Calculated properties

hexagonal ZrAlInC (P-6m2, No. 187); LAK; density of states N(E) averaged over approximately EF ± 0.2 eV: 0.520 states/eV per atom